DFT results

AlInHgTe₄ [I4̄, no. 82] was studied in DFT (PBEsol), where its hole conductivity effective mass (directional harmonic mean) equals 0.171 mₑ, its Voigt–Reuss–Hill shear modulus equals 14.69 GPa, its aggregate Young's modulus Y (VRH) equals 37.42 GPa, its single-crystal elastic constant C11 equals 40.51 GPa and its single-crystal elastic constant C12 equals 16.78 GPa. Within r2SCAN+rVV10, PbKCsF₆ [P312, no. 149] (remark: doubtful) is found to have a hole conductivity effective mass (directional harmonic mean) of 3.753 mₑ. Zn₂OS [I4̄2d, no. 122] was studied in HISS, where its hole conductivity effective mass (directional harmonic mean) equals 0.747 mₑ, its Voigt–Reuss–Hill shear modulus equals 43.28 GPa, its aggregate Young's modulus Y (VRH) equals 115.2 GPa, its single-crystal elastic constant C11 equals 143.8 GPa, its single-crystal elastic constant C12 equals 96.17 GPa and its single-crystal elastic constant C13 equals 97.60 GPa. PtHfTiSe₆ [P312, no. 149] was studied in optB88-vdW, where its hole conductivity effective mass (directional harmonic mean) equals 0.330 mₑ.